{"formula": "amorphous Al2O3 with 7.2 F per nm²", "case": "Cl atom (bonded to B) of intact adsorbed BCl3, coverage 0.90 per nm²", "xc": "r²SCAN on r²SCAN+rVV10 geometries", "remark": "one small patch, and a learned potential made the glass; the surface is metastable, as it has a lower form; partly dissociated, with a bond stretched by over 18%; at best metastable, as a reacted form is lower; a bond of the surface opens", "Cl Bader charge (ground state) [e]": -0.70, "QTAIM charge of Cl in the presence of the core hole, including the hole's charge [e]": 0.06, "Bader electrons gained by the adsorbate upon core-hole creation (overestimates the charge transfer)": 0.11}
{"formula": "amorphous In-Ga-Zn-O (In:Ga:Zn = 1:1:2)", "case": "H atom (neighbours Ga at 1.68 Å (which has 3 O), Zn at 1.92 Å (3 O), In at 2.22 Å (5 O); nearest O at 2.70 and 2.71 Å) at an O vacancy holding one H (charge +1; as H on metal; the missing O was bonded to 1 In, 1 Ga and 2 Zn; nearest metals Zn at 1.9 Å, Ga at 1.9 Å, In at 2.2 Å, Zn at 2.4 Å and In at 3.4 Å)", "xc": "r2SCAN", "remark": "such values missed their lab check, which had only other elements; a learned potential made the glass", "²H quadrupole coupling C_Q (eQV_zz/h) [MHz]": 0.050, "electric-field-gradient (EFG) asymmetry η": 0.45}
{"formula": "dissociative electron ionisation of an isolated RuBr molecule into Ru⁺, neutral Br and 2 outgoing electrons", "xc": "ωB97M-V//ωB97X-D3(BJ)", "remark": "not checked against measurements; includes a large, rough spin-orbit shift; an atom's spin-orbit lowering may be too small", "minimum energy thermochemically required for the reaction at 0 K [eV]": 10.27}
{"formula": "solid Si6Cl12 (SMILES Cl[Si]1(Cl)[Si](Cl)(Cl)[Si](Cl)(Cl)[Si](Cl)(Cl)[Si](Cl)(Cl)[Si]1(Cl)Cl)", "case": "molecular crystal, space group C2/c, Z = 2 in the primitive cell", "xc": "PBE0-D4//rev-vdW-DF2", "remark": "the same calculation in rev-vdW-DF2 missed its lab check on differences between like compounds", "energy of sublimation in the static-lattice approximation [kJ/mol]": 112.5, "molar sublimation enthalpy Δ_subH_m(298 K) [kJ/mol]": 107.6, "van der Waals (D4) contribution to the static-lattice sublimation energy [kJ/mol]": 136.1}
{"formula": "a-InGaZnO4 with OH coverage of 6.9 nm⁻²", "case": "surface O atom (bonded to 2 Zn, and to B of the adsorbate; accepting an H bond from O; 1.2 Å below the adsorbate-free surface's top heavy atom) beside intact adsorbed BCl3, coverage 0.86 × 10¹⁴ cm⁻²", "xc": "r²SCAN on r²SCAN+rVV10 geometries", "remark": "one small patch, and a learned potential made the glass; the surface is metastable, as it has a lower form; a bond of the surface opens", "O Bader charge (ground state) [e]": -1.48, "QTAIM charge of O in the presence of the core hole, including the hole's charge [e]": -0.89}
{"formula": "single gas-phase pair of neutral Nb and Rh atoms", "case": "state: lowest found, energy reference: free atoms", "xc": "scalar-relativistic MP2", "remark": "not checked against measurements; less sure, as one determinant describes the pair poorly; far from CCSD(T), as second order isn't enough", "E_int at R = 1.6 Å [eV]": 0.365, "E_int at R = 1.8 Å [eV]": -5.490, "E_int at R = 2 Å [eV]": -6.307}
{"formula": "the reaction RuOF4* + BH2* → RuOF3* + BH2F* on Ru(0001)", "xc": "rev-vdW-DF2", "remark": "this method puts whole depositions too far uphill; a bond is so stretched that an adsorbate may be little more than its pieces", "ΔE of reaction with adsorbates at infinite separation [eV]": -1.35}
{"formula": "periodic stack of TiO2 and HfO2 (100) layers sharing one rutile lattice", "case": "1 and 1 cation planes in turn, stress-free, space group Cmm2, the ideal rutile cell's axes, single domain at 0 K and fixed strain", "xc": "PBEsol", "remark": "the same calculation in r2SCAN+rVV10 missed its lab check; the cell is polar, so this may be a frozen ferroelectric's response; its symmetry isn't settled; undoped rutile TiO2 comes out much too soft", "min. principal dielectric constant (static)": 28.7, "intermediate principal component of the diagonalized static dielectric tensor": 36.6, "maximum principal static relative permittivity": 39.2}
{"formula": "β-Si3N4(0001) with 6.0 NH2 and 6.0 NH per nm²", "case": "etch step (*N)2(*NH)TiF + HF(g) → (*N)2TiF2···*NH2 (HF adding across the Ti-N back bond (to *NH); Ti in place of the reacting Si atom), 1.50 nm² cell", "xc": "r²SCAN+rVV10", "remark": "charges from the smooth valence density", "total QTAIM charge of the gas-derived atoms at the transition state [e]": -0.06, "net Bader charge on the atoms originating from the gas, with the products adsorbed [e]": -0.22}
{"formula": "initially bare monoclinic ZrO2(-111), after adsorbing 10.5 HBr per nm²", "case": "removal of one surface atom as H2O(g), 1.33 nm² cell", "xc": "RPBE//r²SCAN+rVV10", "remark": "not checked against measurements; a rebuilt layer, which a real surface needn't reach; an upper bound", "energy cost of removal at the easiest site found, with any ligands abstracted from the surface [eV]": 0.62}
{"formula": "amorphous In-Ga-Zn-O (In:Ga:Zn = 5:1:6)", "case": "In atom (bonded to 6 O; 3.53 Å from the defect) at interstitial H (charge -1; as H on metal; nearest metals In at 1.9 Å, Zn at 1.9 Å, Zn at 3.0 Å, In at 3.1 Å and In at 3.3 Å)", "xc": "LAK on r²SCAN geometries", "remark": "such values missed their lab check, which had only other elements; a learned potential made the glass; usually not the lowest form at this charge", "quadrupole coupling constant C_Q of ¹¹⁵In [MHz]": -132}
{"formula": "amorphous SiO2 with 4.1 OH per nm²", "case": "band of the antisymmetric Si-C stretch of CH3 bonded to Si (mixed with the skeletal bend at Si bonded to two C, Cl and O; rock of CH3 bonded to Si; one mode per cell) at the reacting site after the step O-H* + SiMe3Cl → O-SiMe2Cl* + CH4, 1.5 nm² cell", "xc": "PBEsol", "remark": "not checked against measurements; one small patch, and a learned potential made the glass; the product may have lower forms", "surface-normal component of the infrared intensity per cell [km/mol]": 0.1}